Calculated properties

r2SCAN + Landauer transport gives Zn at the (112̄1)[11̄00] symmetric tilt boundary in hexagonal close-packed Ru (substituting for Ru, 4.77 solute atoms per nm²) (remark: this method missed its lab check on pure metals' clean boundaries; the solute changed the boundary's structure; may not be converged) an excess specific resistance relative to the clean boundary of 0.228 fΩ m², an ASR (area-specific resistance) of 0.624 fΩ m², a ⟨R⟩, average electron reflection probability of 49.5 % and a conductance per area from the Landauer formula of 0.7934 ×10¹⁵ S/m².
LAK + Landauer transport predicts that Si solute at the Σ13(510)[001] symmetric tilt grain boundary of fcc Cu (substituting for Cu, 3.07 solute atoms per nm²) (remark: the same calculation in r2SCAN missed its lab check on pure metals' clean boundaries; may not be converged) has an excess specific resistance relative to the clean boundary of 0.162 fΩ m², an ASR (area-specific resistance) of 0.277 fΩ m², a ⟨R⟩, average electron reflection probability of 23.8 % and a conductance per area from the Landauer formula of 0.8582 ×10¹⁵ S/m².
PBEsol+SOC + Landauer transport predicts that Ti at the Σ5 (310)[001] symmetric tilt grain boundary in bcc W (substituting for W, 1.26 solute atoms per nm²) (remark: the same calculation in r2SCAN missed its lab check on pure metals' clean boundaries; the solute hardly binds there; the solute's site lies off the boundary plane; may not be converged) has an excess specific resistance relative to the clean boundary of 0.090 fΩ m², an ASR (area-specific resistance) of 1.33 fΩ m², a ⟨R⟩, average electron reflection probability of 51.7 % and a conductance per area from the Landauer formula of 0.3895 ×10¹⁵ S/m².
PBEsol + Landauer transport predicts that Mg at the Σ3 (112) symmetric tilt boundary with a [11̄0] tilt axis in fcc rhodium (substituting for Rh, 2.83 solute atoms per nm²) (remark: the same calculation in r2SCAN missed its lab check on pure metals' clean boundaries; may not be converged) has an excess specific resistance relative to the clean boundary of 0.103 fΩ m², an ASR (area-specific resistance) of 0.488 fΩ m², a ⟨R⟩, average electron reflection probability of 52.9 % and a conductance per area from the Landauer formula of 1.083 ×10¹⁵ S/m².